underdense amorphous InGaZnO4 of density 5.24 g/cm³, Zn atom (bonded to 4 O; 3.50 Å from the defect) at interstitial H (charge -1; as H on metal; nearest metals Zn at 1.8 Å, In at 1.9 Å, In at 2.8 Å, Ga at 2.8 Å and In at 3.1 Å) by HSE06 on r²SCAN geometries (remark: such values missed their lab check; a learned potential made the glass; usually not the lowest form at this charge) => nuclear quadrupole coupling constant C_Q of ⁶⁷Zn 20.0 MHz